Within DFT-HSE06, a Zn vacancy containing extra H near the interface of amorphous HfO2 on amorphous InGaZn4O7 (2.2 Å into the amorphous InGaZn4O7 from interface 1) (remark: one site in one model; the passivant doesn't stay bonded at the defect; the defect moves or rebonds away from this site; includes a wider rearrangement of the stack; its depth differs with its charge; this method missed its lab check) is found to have a defect level (+2/-1) above EV of a-InGaZn4O7 of 1.32 eV.
Sn on Zn's site with added H near the interface of amorphous Al2O3 on amorphous InGaZn4O7 (6.8 Å into the amorphous InGaZn4O7 from interface 1) was studied in HISS (remark: one site in one model; the glass itself may hold the carrier; the same calculation in HSE06 missed its lab check), where its defect level (+3/+1) above EV of a-InGaZn4O7 equals 2.90 eV.